Relaxed structures from a DFT study of one He atom on free-standing monolayer 1H-WSe2 with one Se vacancy in the upper face

They can include metastable forms, forms that only their symmetry keeps from distorting, and reference structures, such as a clean host or a free molecule. Many lattices were held, and may come from another functional. Learned potentials proposed many of the starting structures, and made any amorphous part.

A sheet (1 He, 53 Se and 27 W atoms), relaxed in r2SCAN+rVV10:
81
Lattice="14.869 8.5846 0 -14.869 8.5846 0 0 0 17" pbc="T T F"
Se 0 0 4.622
Se -1.663 2.835 4.794
Se 1.663 2.835 4.794
Se -4.96 2.863 4.844
Se 4.96 2.863 4.843
Se -9.912 5.723 4.833
Se 0 5.724 4.833
Se 9.912 5.723 4.833
Se -11.582 8.607 4.794
Se 11.582 8.607 4.794
Se 0 11.442 4.844
Se -1.624 14.311 4.795
Se 1.624 14.311 4.795
Se -6.608 5.725 4.858
Se -3.306 5.716 4.851
Se 3.306 5.716 4.851
Se 6.608 5.725 4.858
Se -8.266 8.589 4.851
Se -4.956 8.584 4.865
Se -1.654 8.584 4.858
Se 1.654 8.584 4.858
Se 4.956 8.585 4.865
Se 8.266 8.589 4.851
Se -6.607 11.445 4.858
Se -3.298 11.448 4.851
Se 3.297 11.448 4.851
Se 6.607 11.445 4.858
W -1.535 0.886 6.39
W 1.535 0.886 6.39
W 0 15.398 6.391
W -6.606 3.814 6.516
W -3.293 3.789 6.496
W 0 3.774 6.455
W 3.293 3.789 6.496
W 6.606 3.814 6.516
W -11.6 6.697 6.455
W -8.274 6.681 6.51
W -4.953 6.671 6.521
W -1.649 6.663 6.509
W 1.649 6.664 6.509
W 4.953 6.671 6.521
W 8.273 6.681 6.51
W 11.6 6.697 6.455
W -9.941 9.541 6.496
W -6.616 9.538 6.521
W -3.301 9.545 6.521
W 0 9.541 6.516
W 3.301 9.545 6.521
W 6.616 9.538 6.522
W 9.941 9.541 6.496
W -4.946 12.409 6.509
W -1.636 12.422 6.496
W 1.635 12.423 6.496
W 4.946 12.409 6.51
Se -1.593 2.752 8.107
Se 1.594 2.752 8.106
Se -9.958 5.749 8.15
Se 0 5.671 8.149
Se 9.958 5.749 8.15
Se -11.688 8.588 8.106
Se 11.689 8.588 8.107
Se -1.587 14.412 8.106
Se 1.587 14.413 8.107
Se -4.938 2.851 8.169
Se 4.938 2.851 8.169
Se -6.618 5.724 8.176
Se -3.29 5.693 8.171
Se 3.29 5.693 8.171
Se 6.618 5.724 8.176
Se -8.294 8.587 8.171
Se -4.956 8.585 8.182
Se -1.649 8.575 8.176
Se 1.648 8.575 8.176
Se 4.956 8.585 8.182
Se 8.294 8.587 8.171
Se -6.603 11.454 8.176
Se -3.286 11.473 8.171
Se 0 11.467 8.169
Se 3.285 11.473 8.171
Se 6.602 11.454 8.177
He -0.479 0.915 12.378

A sheet (1 He, 53 Se and 27 W atoms), relaxed in r2SCAN+rVV10:
81
Lattice="14.869 8.5846 0 -14.869 8.5846 0 0 0 17" pbc="T T F"
Se 0 0 5.59
Se -1.663 2.835 5.763
Se 1.663 2.836 5.762
Se -4.96 2.863 5.811
Se 4.96 2.863 5.811
Se -9.912 5.723 5.801
Se -6.609 5.725 5.825
Se -3.306 5.716 5.818
Se 0 5.724 5.801
Se 3.306 5.716 5.818
Se 6.608 5.725 5.825
Se 9.912 5.723 5.801
Se -11.582 8.607 5.762
Se -8.266 8.589 5.819
Se -4.956 8.585 5.832
Se -1.654 8.584 5.825
Se 1.654 8.584 5.825
Se 4.956 8.585 5.832
Se 8.266 8.589 5.818
Se 11.582 8.607 5.762
Se -6.607 11.445 5.825
Se -3.298 11.448 5.818
Se 0 11.442 5.811
Se 3.297 11.448 5.819
Se 6.607 11.445 5.825
Se -1.624 14.311 5.763
Se 1.624 14.311 5.763
W -1.534 0.885 7.358
W 1.535 0.886 7.357
W 0 3.775 7.423
W -11.6 6.697 7.423
W 11.6 6.697 7.423
W 0 15.398 7.358
W -6.606 3.814 7.483
W -3.293 3.79 7.464
W 3.293 3.789 7.464
W 6.606 3.814 7.483
W -8.274 6.681 7.477
W -4.953 6.67 7.489
W -1.649 6.664 7.477
W 1.649 6.664 7.477
W 4.952 6.671 7.489
W 8.273 6.681 7.477
W -9.941 9.541 7.464
W -6.616 9.538 7.489
W -3.301 9.545 7.489
W 0 9.541 7.483
W 3.301 9.545 7.489
W 6.616 9.538 7.489
W 9.94 9.541 7.464
W -4.946 12.409 7.477
W -1.636 12.423 7.464
W 1.635 12.423 7.464
W 4.946 12.409 7.477
Se -1.594 2.753 9.074
Se 1.594 2.753 9.074
Se -4.939 2.851 9.137
Se 4.938 2.851 9.137
Se -9.958 5.749 9.118
Se -6.618 5.724 9.144
Se -3.29 5.693 9.139
Se 0 5.671 9.118
Se 3.29 5.693 9.139
Se 6.618 5.724 9.144
Se 9.957 5.749 9.118
Se -11.688 8.589 9.075
Se -8.294 8.587 9.139
Se -4.956 8.585 9.149
Se -1.649 8.576 9.144
Se 1.648 8.576 9.144
Se 4.956 8.584 9.149
Se 8.293 8.587 9.139
Se 11.688 8.588 9.075
Se -6.603 11.453 9.144
Se -3.286 11.473 9.139
Se 0 11.467 9.137
Se 3.285 11.473 9.139
Se 6.603 11.454 9.144
Se -1.587 14.413 9.075
Se 1.587 14.413 9.075
He -0.032 0.103 11.41

A sheet (1 He, 53 Se and 27 W atoms), relaxed in r2SCAN+rVV10:
81
Lattice="14.869 8.5846 0 -14.869 8.5846 0 0 0 17" pbc="T T F"
He 12.978 7.532 4.998
Se 0 0 8.441
Se -1.663 2.836 8.613
Se 1.663 2.835 8.614
Se -11.582 8.608 8.614
Se 11.582 8.608 8.613
Se -1.624 14.311 8.613
Se 1.624 14.311 8.613
Se -4.96 2.864 8.663
Se 4.96 2.864 8.663
Se -9.912 5.723 8.653
Se -6.608 5.726 8.677
Se -3.306 5.717 8.671
Se 0 5.724 8.653
Se 3.306 5.717 8.67
Se 6.608 5.725 8.677
Se 9.912 5.723 8.653
Se -8.265 8.59 8.67
Se -4.956 8.585 8.684
Se -1.654 8.584 8.678
Se 1.654 8.584 8.678
Se 4.956 8.585 8.684
Se 8.265 8.59 8.671
Se -6.607 11.446 8.677
Se -3.297 11.448 8.671
Se 0 11.443 8.663
Se 3.298 11.448 8.671
Se 6.607 11.446 8.678
W -1.535 0.886 10.209
W 1.534 0.886 10.209
W 0 15.397 10.209
W -6.606 3.815 10.335
W -3.293 3.79 10.315
W 0 3.774 10.274
W 3.293 3.79 10.316
W 6.606 3.814 10.335
W -11.601 6.698 10.274
W -8.273 6.681 10.329
W -4.953 6.671 10.341
W -1.649 6.664 10.329
W 1.649 6.664 10.329
W 4.952 6.671 10.341
W 8.273 6.682 10.329
W 11.601 6.698 10.274
W -9.94 9.542 10.316
W -6.616 9.539 10.341
W -3.301 9.545 10.341
W 0 9.542 10.336
W 3.301 9.545 10.341
W 6.616 9.539 10.341
W 9.941 9.542 10.315
W -4.946 12.41 10.329
W -1.635 12.424 10.316
W 1.635 12.424 10.316
W 4.946 12.41 10.329
Se -1.593 2.753 11.926
Se 1.594 2.753 11.925
Se -11.688 8.589 11.926
Se 11.689 8.589 11.925
Se -1.587 14.414 11.926
Se 1.587 14.413 11.926
Se -4.938 2.852 11.988
Se 4.938 2.852 11.988
Se -9.958 5.75 11.969
Se -6.618 5.725 11.996
Se -3.29 5.693 11.991
Se 0 5.671 11.969
Se 3.29 5.694 11.991
Se 6.618 5.725 11.996
Se 9.958 5.75 11.969
Se -8.294 8.588 11.991
Se -4.956 8.585 12.002
Se -1.648 8.576 11.996
Se 1.649 8.576 11.996
Se 4.956 8.585 12.002
Se 8.294 8.588 11.991
Se -6.603 11.454 11.996
Se -3.285 11.474 11.991
Se 0 11.468 11.989
Se 3.285 11.474 11.991
Se 6.602 11.454 11.996
